Calculated properties

- GaBaAs (space group #12): r2SCAN+rVV10 formation enthalpy -0.95 eV atom⁻¹